First-principles data

compound  space group  method  bulk modulus [GPa]
tetragonal Mg4Rh3Cu  I4/mmm  DFT-PBEsol  114
triclinic Sc4TeS3Se  P-1  MACE-MPA-0 (machine-learned potential)  59
monoclinic Mg2Hg2TeSe3  Pm  DFT (r2SCAN)  46
monoclinic W3Ta2MoAl2  Pm  DFT (r2SCAN)  235